With PET-OMat-S (machine-learned potential), we obtain for Zn7S3Te4 (No. 44) (strained +3% in shear between [001] and [100]) (remark: without LO-TO splitting) a highest Γ-point phonon frequency of 306 1/cm.

Calculations on TiSc2SrO6 (No. 164) with DFT-LDA (remark: without LO-TO splitting) yield a highest Γ-point phonon frequency of 805 1/cm.

Calculations on GeSH2 (No. 8) with DD-RSH-CAM yield a calculated bandgap energy of 3.61 eV.

With r2SCAN meta-GGA, we obtain for AlYLaAg (No. 216) (same cell size and shape as MgLaYAl) a density of states within about 0.2 eV of the Fermi energy of 0.822 states/eV per atom, an average Fermi velocity of 2.413 10⁵ m/s, an orientationally averaged unscreened plasma frequency of 2.156 eV and a ρ_0λ averaged over transport directions of 24.23 10⁻¹⁶ Ω m².

With r2SCAN meta-GGA, we obtain for PbSn5Se6 (C2/m) (+2.4% shear strain between [001] and [010]) (remark: without LO-TO splitting) a highest Γ-point phonon frequency of 145 1/cm.

Calculations on PdNb2S4Se2 (C2/m) with rVV10 yield a density of states within about 0.4 eV of the Fermi energy of 0.187 states/eV per atom and a highest zone-center phonon frequency of the computed cell of 357.1 1/cm.

Calculations on Al3Ru4W (No. 139) (-1.5% uniaxial strain parallel to [100]) with r2SCAN meta-GGA yield a lowest zone-centre optic mode frequency (negative when imaginary) of 140.4 1/cm.

Calculations on AlHf4SiC2 (No. 187) with rSCAN yield a calculated bandgap energy of 0.00 eV.